First-principles data

formula & functional & result \\
\hline
Ca$_3$AsN (100) with an Ag (110) overlayer & r2SCAN+rVV10 & shortest distance across 2.16 Å; interface dipole 2.45 eV \\
tetragonal HfO$_2$ (001) with a ZrB$_2$ (11$\bar{2}$0) overlayer & r2SCAN+rVV10 & shortest distance across 2.02 Å; interface dipole -0.87 eV \\
PtS$_2$ (0001) with a Bi (0001) overlayer & r2SCAN+rVV10 & shortest distance across 3.12 Å; interface dipole -0.68 eV \\
SiC (110) (F$\bar{4}$3m) with a TaRu (101) overlayer & r2SCAN+rVV10 & shortest distance across 2.06 Å; interface dipole -0.88 eV \\
Fd-3m Pd13Te3(100) on Cmce KO(010) & r2SCAN+rVV10 & shortest distance across 2.13 Å; interface dipole 2.78 eV \\
Pnma TiSi(210) on Pmc21 AlGaN2(010) [wurtzite (10-10)] & r2SCAN+rVV10 & shortest distance across 1.83 Å; interface dipole 0.10 eV \\
ZnPtF$_6$ (11$\bar{2}$0) with an YGe$_3$ (010) overlayer & r2SCAN+rVV10 & shortest distance across 2.11 Å; interface dipole -3.85 eV \\
trigonal La$_2$O$_3$ (0001) with a cubic C (111) overlayer & r2SCAN+rVV10 & shortest distance across 1.46 Å \\
hexagonal MoS$_2$ (0001) with a Zr$_3$Ge (110) overlayer & r2SCAN+rVV10 & shortest distance across 2.45 Å; interface dipole -1.14 eV \\
AlGaAs$_2$ (100) [zincblende (110)] with a TaGe$_2$ (10$\bar{1}$0) overlayer & r2SCAN+rVV10 & shortest distance across 2.44 Å; interface dipole -0.49 eV \\
V$_2$O$_5$ (001) with a 1T'-MoTe$_2$ (001) overlayer & r2SCAN+rVV10 & shortest distance across 3.09 Å; interface dipole -2.53 eV \\
Pm-3m YZn(111) on P-3c1 Mg4Ta2O9(0001) & r2SCAN+rVV10 & shortest distance across 2.47 Å; interface dipole 1.36 eV \\
B$_4$C (010) with a Ni$_3$P (100) overlayer & r2SCAN+rVV10 & shortest distance across 1.91 Å; interface dipole 0.10 eV \\
HgCdTe$_2$ (001) [zincblende (100)] with a SrMg (100) overlayer & r2SCAN+rVV10 & shortest distance across 3.03 Å; interface dipole -1.41 eV \\
KNdS$_2$ (10$\bar{1}$4) with a hexagonal NbN (10$\bar{1}$0) overlayer & r2SCAN+rVV10 & shortest distance across 2.34 Å; interface dipole 1.61 eV \\
TlInTe$_2$ (110) with a Fe (111) overlayer & r2SCAN+rVV10 & shortest distance across 2.51 Å; interface dipole 0.04 eV \\
GeS (001) with a Pt$_2$Te$_3$ (0001) overlayer & r2SCAN+rVV10 & shortest distance across 3.14 Å; interface dipole 0.12 eV \\
La$_2$SiO$_5$ (010) with a NdTe (100) overlayer & r2SCAN+rVV10 & shortest distance across 2.32 Å; interface dipole 0.93 eV \\
Fm-3m Fe3Si(111) on P-6m2 InSe(0001) & r2SCAN+rVV10 & shortest distance across 2.38 Å; interface dipole -1.56 eV \\
InN (10$\bar{1}$0) with a CrB$_4$ (101) overlayer & r2SCAN+rVV10 & shortest distance across 1.53 Å; interface dipole 0.90 eV \\
Ag$_2$SiO$_3$ (001) with a ZrN (100) overlayer & r2SCAN+rVV10 & shortest distance across 2.01 Å; interface dipole -2.08 eV \\
Fm-3m Cu(100) on I4/mmm BaO2(001) & r2SCAN+rVV10 & shortest distance across 1.94 Å; interface dipole 0.57 eV \\
PdP$_2$O$_6$ (010) with a SnF$_3$ (110) overlayer & r2SCAN+rVV10 & shortest distance across 2.05 Å \\
Ge$_4$As$_2$Te$_7$ (0001) with a Cu$_2$GeTe$_3$ (101) overlayer & r2SCAN+rVV10 & shortest distance across 2.75 Å; interface dipole 0.01 eV \\